Within r²SCAN shifted to the HSE06 gap, tungsten trioxide (WO3) [Pm] is found to have a static index of refraction (electronic only) of 2.15, a high-frequency dielectric constant of 4.64, a n at 589 nm of 2.25, a long-wavelength birefringence of 0.111, a refractive-index anisotropy at 589 nm of 0.139 and a reciprocal dispersive power of 16. Measurements on WO3 (P21/c) find a refractive index of 2.3, an electronic permittivity of 5 (300 K) and a size of the birefringence of 0.42 (single crystal, 298 K, maximum birefringence, modified Chaulnes method). Within r²SCAN+rVV10 shifted to the HSE06 gap, HK3OS4W [Pmn21] is found to have a static index of refraction (electronic only) of 2.00, a high-frequency dielectric constant of 3.99, a n at 589 nm of 2.10, a long-wavelength birefringence of 0.126, a refractive-index anisotropy at 589 nm of 0.174 and a reciprocal dispersive power of 12. LiNaO2Rb2 [Ibam] was studied in r²SCAN+rVV10 shifted to the HSE06 gap, where its static index of refraction (electronic only) equals 1.76, its high-frequency dielectric constant equals 3.08, its n at 589 nm equals 1.79, its long-wavelength birefringence equals 0.027, its refractive-index anisotropy at 589 nm equals 0.030 and its reciprocal dispersive power equals 27. FrLiPbS2 [C2/m] was studied in r²SCAN+rVV10 shifted to the HSE06 gap, where its static index of refraction (electronic only) equals 2.23, its high-frequency dielectric constant equals 4.99, its n at 589 nm equals 2.40, its long-wavelength birefringence equals 0.041, its refractive-index anisotropy at 589 nm equals 0.083 and its photon energy hν at the 1 per micron onset of direct absorption equals 2.58 eV.